Calculated properties

Compound	Space group	System	Functional	Remark	Work function [eV]
Ta₃WSe₈	Cm	2D sheet, number of layers: 1	rVV10	-	5.4
φ-AgIn₂	I4/mcm	(100) slab, 10.2-Å-thick slab	BEEF-vdW	-	4.1
Ba₃Au₄Cu₂	C2/m	(010) slab, 9.2-Å-thick slab	HISS	-	2.8
BaPtZn₃	Cmc2₁	(010) slab, 18.0-Å-thick slab	r²SCAN	doubtful: the cells may differ in a second way, such as a distortion that only some of them made, so their differences needn't come from the stated change	2.8
WIr	P4/mmm	(110) slab, 7.8-Å-thick slab	HSE	-	4.9
La₃NiSi₃	Imm2	(010) slab, 8.7-Å-thick slab	r²SCAN	-	3.2
Sc₄Ru₃Fe	I4/mmm	(100) slab, 4.5-Å-thick slab	r²SCAN	-	3.6
Fe₂Co₂Ge	-	slab cut parallel to the (0001) plane, thickness ≈ 12 Å, indices referred to the ordered cell, Mn substituted for the outermost Fe	GAM	-	3.6
NpPd₂Ge₂	I4/mmm	(100) slab, 6.2-Å-thick slab	mBEEF	-	4.1
ScZrCu₄Ga₂	P6̄m2	(112̄0) slab, 6.2-Å-thick slab	HSE	-	4.5
Zr4InGeN2	P-6m2	(11-20) surface, 6.5 Å film	GGA-PBEsol	-	3.4
CaRuGa₂	R3̄m	(112̄0) slab, 10.5-Å-thick slab	TM	-	3.9